CCSD(T)//ωB97X-D3(BJ) run on gas-phase ion-pair formation e⁻ + BMe2(OH2) → BMe(OH2)⁺ + CH3⁻ + e⁻ (remark: not checked against measurements) finished: thermochemical reaction threshold ΔE(0 K) = 9.61 eV
CCSD(T)//ωB97X-D3(BJ) run on gas-phase dissociative electron attachment e⁻ + CrO2HEt → CrO2H + C2H5⁻ (remark: not checked against measurements; some of this molecule's thresholds have a large triples correction) finished: thermochemical reaction threshold ΔE(0 K) = 2.99 eV
CCSD(T)//ωB97X-D3(BJ) run on gas-phase ion-pair formation e⁻ + F2 → F⁺ + F⁻ + e⁻, parent molecule: fluorine (remark: not checked against measurements) finished: thermochemical reaction threshold ΔE(0 K) = 15.50 eV
CCSD(T)//ωB97X-D3(BJ) run on gas-phase dissociative electron attachment e⁻ + SnMe(NH2)3 → SnMe(NH2)2 + NH2⁻ (remark: not checked against measurements) finished: thermochemical reaction threshold ΔE(0 K) = 2.52 eV
ωB97M-V//ωB97X-D3(BJ) run on the gas-phase dissociative electron attachment e⁻ + SiBrI3 → SiBrI2 + I⁻ (remark: not checked against measurements) finished: thermochemical reaction threshold ΔE(0 K) = -0.10 eV
ωB97M-V//ωB97X-D3(BJ) run on the gas-phase ion-pair formation e⁻ + AlH(OtBu) → Al(OtBu)⁺ + H⁻ + e⁻ (remark: not checked against measurements) finished: thermochemical reaction threshold ΔE(0 K) = 9.12 eV
ωB97M-V//ωB97X-D3(BJ) run on reaction PbI4(g) + e⁻ → PbI3⁻(g) + I(g) (remark: not checked against measurements) finished: thermochemical reaction threshold ΔE(0 K) = -2.80 eV
CCSD(T)//ωB97X-D3(BJ) run on electron-impact cracking of HfCl(OH)2 gas to HfCl(OH)⁺ + OH + 2e⁻ (remark: not checked against measurements) finished: thermochemical reaction threshold ΔE(0 K) = 12.69 eV
B2GP-PLYP-D3(BJ)//ωB97X-D3(BJ) run on the gas-phase dissociative ionization e⁻ + Ga(allyl)Me → Ga(allyl) + CH3⁺ + 2 e⁻ (remark: not checked against measurements) finished: thermochemical reaction threshold ΔE(0 K) = 10.92 eV
B2GP-PLYP-D3(BJ)//ωB97X-D3(BJ) run on Cl⁺ fragment ion production via e⁻ + Mo(O)HCl → Mo(O)H + Cl⁺ + 2e⁻ in the gas phase (remark: not checked against measurements) finished: thermochemical reaction threshold ΔE(0 K) = 17.62 eV
B2GP-PLYP-D3(BJ)//ωB97X-D3(BJ) run on gas-phase dissociative ionization e⁻ + GeMe3(tBu) → GeMe2(tBu)⁺ + CH3 + 2 e⁻ (remark: not checked against measurements) finished: thermochemical reaction threshold ΔE(0 K) = 9.48 eV
CCSD(T)//ωB97X-D3(BJ) run on gas-phase dissociative electron attachment e⁻ + Nb(O)Me3 → NbMe3⁻ + O (remark: not checked against measurements; some of this molecule's thresholds have a large triples correction) finished: thermochemical reaction threshold ΔE(0 K) = 7.48 eV
PBE0-D3(BJ)//ωB97X-D3(BJ) run on the gas-phase ion-pair formation e⁻ + APTES → Si(OEt)3⁻ + NH2CH2CH2CH2⁺ (rearranged) + e⁻, parent molecule: (3-aminopropyl)triethoxysilane (remark: not checked against measurements) finished: thermochemical reaction threshold ΔE(0 K) = 8.29 eV
PBE0-D3(BJ)//ωB97X-D3(BJ) run on reaction As(OH)2(g) + e⁻ → As(OH)(g) + OH⁻(g) (remark: not checked against measurements) finished: thermochemical reaction threshold ΔE(0 K) = 1.88 eV
r2SCAN-D4//ωB97X-D3(BJ) run on the gas-phase dissociative ionization e⁻ + Rh(SiH3)(CO)2 → Rh(SiH3)(CO) + CO⁺ + 2 e⁻ (remark: not checked against measurements) finished: thermochemical reaction threshold ΔE(0 K) = 15.55 eV
PBE0-D3(BJ)//ωB97X-D3(BJ) run on F-atom loss on electron ionization of gaseous BF2(OH2) (products: BF(OH2)⁺ + F + 2 e⁻) (remark: not checked against measurements) finished: thermochemical reaction threshold ΔE(0 K) = 12.93 eV
PBE0-D3(BJ)//ωB97X-D3(BJ) run on the gas-phase dissociative electron attachment e⁻ + ZnHMe → ZnH + CH3⁻ (remark: not checked against measurements) finished: thermochemical reaction threshold ΔE(0 K) = 3.09 eV
PBE0-D3(BJ)//ωB97X-D3(BJ) run on gas-phase dissociative electron attachment e⁻ + InMe(OSiH3) → InMe + SiH3O⁻ (remark: not checked against measurements) finished: thermochemical reaction threshold ΔE(0 K) = -0.37 eV
ωB97M-V//ωB97X-D3(BJ) run on gas-phase dissociative ionization e⁻ + RhCp(CO)(SMe2) → RhCp(CO) + Me2S⁺ + 2 e⁻ (remark: not checked against measurements; a ground state's spin is unsure) finished: thermochemical reaction threshold ΔE(0 K) = 10.23 eV
r2SCAN-D4//ωB97X-D3(BJ) run on fragmentation of an isolated IrF(CO) molecule into IrF⁻ and CO upon electron attachment (remark: not checked against measurements) finished: thermochemical reaction threshold ΔE(0 K) = 1.37 eV
B2GP-PLYP-D3(BJ)//ωB97X-D3(BJ) run on dissociative attachment process e + ReOF2 → O⁻ + ReF2 in the gas phase (remark: not checked against measurements) finished: thermochemical reaction threshold ΔE(0 K) = 5.65 eV
r2SCAN-D4//ωB97X-D3(BJ) run on formation of the SiOI⁺/I⁻ ion pair in electron collisions with free SiOI2 molecules (remark: not checked against measurements) finished: thermochemical reaction threshold ΔE(0 K) = 8.46 eV
r2SCAN-D4//ωB97X-D3(BJ) run on gas-phase dissociative electron attachment e⁻ + aniline → Ph + NH2⁻ (remark: not checked against measurements) finished: thermochemical reaction threshold ΔE(0 K) = 3.64 eV
B2GP-PLYP-D3(BJ)//ωB97X-D3(BJ) run on the gas-phase dissociative electron attachment e⁻ + TaO2F → TaO2 + F⁻ (remark: not checked against measurements) finished: thermochemical reaction threshold ΔE(0 K) = 2.56 eV